Computed values

1. Pt2Zn2Ga in P-3m1: r²SCAN hyperbolic spectral bandwidth Δ(ħω) 0.00 eV, interband ε_2 averaged over 800–2500 nm 28
2. Rb3ErTm2Te6 in C2/m: r2SCAN+rVV10 effective electron mass in the a direction 0.40 m_e, m_e* along b 0.40 m_e, effective electron mass along c* 0.71 m_e
3. HfNiCuIn in F-43m: r²SCAN volume-normalized absorption cross section of a small nanosphere in water (400–700 nm) 15 μm²/μm³, volume-normalized absorption cross section of a small nanosphere in water (700–1350 nm) 5.2 μm²/μm³
4. PdCuAu6 in P4/mmm: r²SCAN cell volume per atom 16 Å³ per atom
5. Sr3N2 in R-3: r²SCAN Pugh's ductility index (B/G) 1.95, longitudinal wave speed c_L 4.43 km/s, v_t 2.45 km/s, Debye-averaged speed of sound 2.73 km/s, θ_Debye 282 K, amorphous limit of the lattice thermal conductivity 0.63 W m-1 K-1
6. La2Ni4CuAs3 in P-4m2: r²SCAN compression modulus 127 GPa
7. ZnSc2F8 in C2/m: r²SCAN modulus of rigidity 40.7 GPa, elastic modulus 106 GPa, Poisson ratio (ν) 0.30, crystal density 3.83 g/cc, bulk modulus −V(∂P/∂V) 75.0 GPa, universal anisotropy index (5G_V/G_R + K_V/K_R − 6) 2.8
8. Ir3Pt in R-3m: r²SCAN Ir 5d orbital occupancy per atom 7.8, band center ε_5d − E_F of occupied Ir states -3.92 eV, Pt 5d orbital occupancy per atom 8.9, band center ε_5d − E_F of occupied Pt states -3.98 eV